First-principles data

Fe-Ir-Zn-Ga compound FeIr4ZnGa2 (P4/mmm) by HSE06 → DOS within ~0.4 eV of E_F 0.141 states/eV per atom, spin polarization near the Fermi level 18.77 %, max. atomic spin moment m_s 3.647 μB
Ta-Au-Co-Cd compound TaAuCoCd (I-4m2) by PBEsol → ρ_calc 14.47 g/cm³, avg. NN distance r_NN 2.766 angstrom, cell parameter a 4.156 angstrom, unit-cell parameter c 7.298 angstrom, Au–neighbour distance averaged over the 12 closest atoms 2.823 angstrom
Fe-Al-Cd compound Fe6AlCd (P-4m2), (2,2) superlattice by PBEsol → volume 12 Å3/atom
Mn-Fe-Ga compound Mn2FeGa (P4/mmm) by AM05 → DOS within ~0.4 eV of E_F 0.929 states/eV per atom, spin polarization near the Fermi level 13.89 %, max. atomic spin moment m_s 1.925 μB
BaSrCaIn2Sb4 (P21/m), (2,2) superlattice by MACE-MPA-0 (machine-learned potential) → volume 34 Å3/atom
iron nickel carbide (Fe3Ni3C2) (P321), (1,1) superlattice by r²SCAN-L → optical reflectivity at a wavelength of 589 nm 53.31 %, real part of the complex refractive index at 589 nm 2.814, k (589 nm) 3.092, real part of the complex refractive index at 193 nm 1.413, k (193 nm) 2.092
W-Pd compound WPd4 (I4/m) by PBEsol → formation energy from the elements -0.1 eV atom⁻¹
AgAuIn4 (P-3m1), 4 + 4 superlattice by PET-OMAD-S (machine-learned potential) → volume 22 Å3/atom
Ti-Cd-Au compound Ti2CdAu (P21/m), (2,2) superlattice by r2SCAN (remark: doubtful: the average over energy may be far from the value at the Fermi level itself, and can even change the other way) → DOS within ~0.4 eV of E_F 0.753 states/eV per atom
Mg2Cd4S4TeSe (Cm) by r2SCAN → volume 27 Å3/atom
rock-salt ScN by revTPSS → formation energy from the elements -2.0 eV atom⁻¹ [measured: formation enthalpy -75 kcal/mol, or -1.63 eV/atom (298 K)]
CsRbAgCuTe2 (P-6m2), (2,2) superlattice by PBEsol → formation energy from the elements -0.5 eV atom⁻¹
aluminum gallium telluride (AlGaTe2) (P4/nmm), (4,4) superlattice by PBEsol → volume 24 Å3/atom
Zn2Cd2SeTe3 (R3m), 2 + 2 superlattice by PBEsol → incompressibility 48 GPa
TiMn2B (Cmcm) by MACE-MPA-0 (machine-learned potential) → volume 11 Å3/atom
Pd-Pt-Ni-Cu compound Pd2Pt2NiCu3 (P4mm), (1,1) superlattice by LDA → formation energy from the elements -0.1 eV atom⁻¹
CdHgZn4Se2Te4 (C222), (1,1) superlattice by PBEsol → volume 25 Å3/atom
Mn-Mo-Co-Ni compound MnMoCo2Ni4 (P4/mmm), (1,1) superlattice by LDA → DOS within ~0.4 eV of E_F 1.118 states/eV per atom, spin polarization near the Fermi level 19.32 %, max. atomic spin moment m_s 2.835 μB
LiBSe2 (I-42d) by PBEsol → median photon energy hν for optical transitions 5.755 eV
lutetium indium lead carbide (Lu6InPbC2) (P4/mmm), (2,2) superlattice by PBEsol → DOS within ~0.4 eV of E_F 0.288 states/eV per atom
Rh-Pb compound RhPb2 (Cmce) by WC (remark: doubtful: it includes the strain energy of another functional's geometry) → formation energy from the elements 0.0 eV atom⁻¹
TaNbS4 (R3m), 1 + 1 superlattice by rVV10 → DOS within ~0.4 eV of E_F 0.582 states/eV per atom
Pb3Se2I2 (C2/m) by PET-MAD-S 1.6 (machine-learned potential) → G_VRH 8.10 GPa, Hill Young's modulus E_H 20.73 GPa, highest zone-center phonon frequency of the computed cell 142.6 1/cm, polycrystalline Poisson's ratio ν (Hill average) 0.279, polycrystalline longitudinal sound velocity 2.019 km/s, v_t (polycrystal) 1.117 km/s
copper silicide (Cu3Si) (Pmmn) by r2SCAN → ρ_calc 7.788 g/cm³, avg. NN distance r_NN 2.507 angstrom, cell parameter a 4.085 angstrom, lattice constant b 5.144 angstrom, unit-cell parameter c 4.438 angstrom, Si–neighbour distance averaged over the 12 closest atoms 2.541 angstrom
Ta-Fe-Ni compound Ta3FeNi (Cmme), (2,2) superlattice by PBEsol → magnetic moment per atom 0.3 μB per atom
cobalt nickel silicide (CoNiSi2) (P21) by r2SCAN → volume 11 Å3/atom
ZrTe (P-6m2) by WC → formation energy from the elements -1.0 eV atom⁻¹
scandium indium nitride (ScInN2) (P-421m), (2,2) superlattice by r2SCAN → median photon energy hν for optical transitions 6.028 eV
Co-Al-Ga compound Co6AlGa (P4/nmm), (2,2) superlattice by LDA → theoretical VBM–CBM gap 0.0 eV
Ba-Mg-Co-Pt compound Ba2Mg4CoPt (C2/m), (2,2) superlattice by HSE06 (remark: doubtful: it includes the strain energy of another functional's geometry) → formation energy from the elements -0.3 eV atom⁻¹
lanthanum palladium gallium nitride (LaPdGaN) (P4/nmm) by PET-OMat-S (machine-learned potential) → G_VRH 45.27 GPa, Hill Young's modulus E_H 118.8 GPa, C11 136.4 GPa, C12 83.12 GPa, C13 83.51 GPa, C33 188.3 GPa
Ca-Cu-Ga compound Ca2Cu3Ga (R-3m) by r2SCAN → formation energy from the elements -0.2 eV atom⁻¹